DFT results

Formula, Space group, Case, Method, ρ(300 K) [μΩ·cm]
Lu4NO3, Pm-3m, on the lattice of Sc4NO3, GGA-PBEsol, 9